hydroxylated α-cristobalite SiO2(101) (single silanols, 4.9 OH/nm²), band of the symmetric Mo-Cl stretch of Cl bonded to Mo (mixed with the Mo-S stretch of SH bonded to Mo; one mode per cell) at the reacting site after the step O-MoCl4* + H2S → O-MoCl3(SH)* + HCl (earlier: MoCl5 binds at O-H and loses Cl as HCl), cell area 1.6 nm² / rev-vdW-DF2 (remark: not checked against measurements; the product may have lower forms) / IIR per cell (E ⊥ surface): 14 km/mol